First-principles data

SnO in P213, (210) surface by r2SCAN meta-GGA -> E_surf 0.5 J/m^2
(0001) ordered Ba0.25Sr0.75BeSi surface in P-3m1, #164 by r2SCAN meta-GGA -> E_surf 0.9 J/m^2
TiNiP in Pnma, (210) surface, no spin by r2SCAN meta-GGA -> E_surf 1.6 J/m^2
cesium hafnium oxide Cs2HfO3 in Cmce, #64, (010) slab by r2SCAN meta-GGA -> E_surf 0.2 J/m^2
(312) AgGe2Br5 surface in C2/m, #12 by r²SCAN+rVV10 (remark: perhaps lowered by a distortion) -> E_surf 0.2 J/m^2
Mg4P6N12Te in P1, (1-10) surface by r2SCAN meta-GGA (remark: may be polar) -> E_surf 1.4 J/m^2
SrLaRu2O6 in Pmn21, (010) surface by r2SCAN meta-GGA -> E_surf 1.2 J/m^2
NiRuAl2 in Fm-3m, (210) surface, no spin by r2SCAN meta-GGA -> E_surf 2.5 J/m^2
(111) pyrochlore Bi2Ir2O7 surface by r2SCAN meta-GGA -> E_surf 1.2 J/m^2
(201) NaCa2Y2AsS4 surface in C2/m, #12 by r²SCAN+rVV10 -> E_surf 0.8 J/m^2
(310) FeSbO4 surface in I41md, #109 by r²SCAN+U (remark: may be polar) -> E_surf 1.5 J/m^2
AgGaSi2As2P2 in C2, (031) surface by r2SCAN meta-GGA -> E_surf 0.7 J/m^2
GeTe3 in P4/mmm, (114) surface by r²SCAN+rVV10 (remark: perhaps lowered by a distortion) -> E_surf 0.3 J/m^2
(10-1) ordered Cs0.5K0.5InSb4 surface in P2, #3 by r²SCAN+rVV10 -> E_surf 0.4 J/m^2
(01-12) BeGeF6 surface in R-3, #148 by r2SCAN meta-GGA (remark: may be polar) -> E_surf 2.1 J/m^2
AcIn3 intermetallic in Pm-3m, #221, (211) slab by DFT (PBEsol) -> E_surf 0.6 J/m^2
(100) Ba4AgHgGeAs surface in P4/mmm, #123 by r²SCAN+rVV10 -> E_surf 0.6 J/m^2
(10-11) LiCaPO4 surface in P31c, #159 by r2SCAN meta-GGA -> E_surf 0.9 J/m^2
(1-10) ordered ZnIn3.75Ga0.25ON4 surface in P1, #1 by r²SCAN+rVV10 -> E_surf 1.5 J/m^2
PbBi12O20 in I23, (301) surface by r2SCAN meta-GGA -> E_surf 0.6 J/m^2
titanium tin oxide TiSnO3 in R3m, #160, (10-10) slab by r2SCAN meta-GGA -> E_surf 0.7 J/m^2
LiHg2 intermetallic in P6222, #180, (11-24) slab by r2SCAN meta-GGA -> E_surf 0.5 J/m^2
(010) Zr3SeS5 surface in Pmn21, #31 by r²SCAN+rVV10 -> E_surf 0.3 J/m^2
(001) ordered K0.5Na0.5LiMgSiS4 surface in P-4, #81 by r²SCAN+rVV10 (remark: perhaps lowered by a distortion) -> E_surf 0.7 J/m^2
(01-12) Tl3AsSe3 surface in R3m, #160 by r²SCAN+rVV10 -> E_surf 0.3 J/m^2
(12-30) Sr3BP3 surface in P63/m, #176 by r2SCAN meta-GGA (remark: may be polar) -> E_surf 0.6 J/m^2
(010) Tl2Sb2O(PO4)2 surface in P21/c, #14 by DFT (PBEsol) -> E_surf 0.1 J/m^2
yttrium palladium silicide YPdSi2 in Cmcm, #63, (131) slab by r²SCAN+rVV10 -> E_surf 1.4 J/m^2
(112) ordered In0.5GaAl0.5BiSb surface in Fmm2, #42 by r2SCAN meta-GGA -> E_surf 0.5 J/m^2
(210) perovskite-type CdGeO3 surface by r2SCAN meta-GGA -> E_surf 1.0 J/m^2
bismuth tantalum oxide BiTa7O19 in P-6c2, #188, (10-12) slab by r2SCAN meta-GGA -> E_surf 1.2 J/m^2
magnesium tantalum niobium oxide MgTaNb2O3 in P4/mmm, #123, (111) slab by r2SCAN meta-GGA -> E_surf 0.0 J/m^2